We ran rev-vdW-DF2 on the reaction COH* → OH* + C* on Si-terminated hexagonal MoSi2(10-11) (remark: this method missed its lab check) and found that its activation energy from the adsorbed reactant is 0.69 eV.

When a Si dangling bond (backed by one Ge, one O and one Si) near the interface of HfO2/SiO2 on Si0.75Ge0.25(001) strained to Si (0.6 Å into the Si0.75Ge0.25 from interface 1, the upper (001) face of Si0.75Ge0.25 against SiO2, total charge +1, reaction: Si-H + H on an anion → bare Si + H2) is calculated with r2SCAN (remark: one path at one site in one model; the reactants have a lower arrangement; the same calculation in HSE06 missed its lab check), the E(initial) − E(neutral DB) − E(H2, gas) − E(hole at Si0.75Ge0.25 VBM) is 0.16 eV.

We ran transition-state theory on PBE0-D3(BJ) on the gas-phase reaction CrCp2 + H2O → CrCp(OH) + CpH (remark: not checked against measurements; a ground state's spin is unsure; the products need a change of spin; the barrier from the reactants' complex may be much higher) and found that its log10 of the pseudo-first-order rate constant in s⁻¹ at 100 Pa of co-reactant and 200 °C is -11.6, its log10 of the pseudo-first-order rate constant in s⁻¹ at 100 Pa of co-reactant and 300 °C is -9.1 and its log10 of the pseudo-first-order rate constant in s⁻¹ at 100 Pa of co-reactant and 400 °C is -7.4.

When the reaction Mo(PF3)6(g) + 12 (CH3)3CNH2(g) → Mo(s) + 12 CH3C(CH2)CH3(g) + 6 N2(g) + 6 PH3(g) + 18 HF(g) is calculated with rev-vdW-DF2 (remark: this method missed its lab check, putting depositions too far uphill), the E_elec(products) − E_elec(reactants) is 29.90 eV, the Gibbs reaction energy at 200 °C, all gases at 1 bar each is 4.79 eV, the Gibbs reaction energy at 300 °C, all gases at 1 bar each is 0.33 eV and the Gibbs reaction energy at 400 °C, all gases at 1 bar each is -4.15 eV.

We ran r2SCAN+rVV10 on wurtzite ZnO with Be on 8.33% of the cation sites ((0001) film at -3% biaxial strain, one quasi-random Zn44Be4O48 cell, single domain) (remark: not checked against measurements) and found that its e33 is 0.94 C/m², its e31 is -0.85 C/m², its e15 is -0.65 C/m² and its thin-film piezoelectric stress constant e31,f (clamped) is -1.27 C/m².

We ran rev-vdW-DF2 on TiF4(ad) + H(ad) → TiF3(ad) + HF(ad) on TiSi2(021) (C49 phase, Si termination, a < c < b) (remark: this method missed its lab check; only an estimate, as no saddle converged) and found that its activation barrier from reactants adsorbed at infinite separation is 1.80 eV.

When Ge–N bond scission by HF(aq) in the Ge(OH)3-NH2 cluster model of an oxidized Ge nitride surface (with 3 extra explicit water molecules and 1 M etchant, via an associative route) is calculated with LC-ωPBE-D3(BJ)/SMD//B3LYP-D4 (remark: this method missed its lab check; a structure keeps a stray imaginary mode), the free energy of the second transition state (Ge–N bond breaking) relative to the isolated reactants at 25 °C is -0.8 kJ mol⁻¹.

When an H atom (of a hydroxyl; nearest O at 0.970 and 2.37 Å; its O has Zn at 2.02 Å (which has 4 O), In at 2.21 Å (6 O), Zn at 2.26 Å (5 O)) at interstitial H (charge +1; as a hydroxyl; nearest metals Zn at 2.5 Å, Zn at 2.7 Å, Zn at 2.8 Å, In at 2.9 Å and Ga at 3.6 Å) in a-InGaZnO (In:Ga:Zn = 4:2:3) is calculated with LAK on r2SCAN geometries (remark: such values missed their lab check, which had only other elements; a learned potential made the glass), the ²H quadrupolar coupling constant (C_Q) is 0.288 MHz and the EFG asymmetry parameter η is 0.01.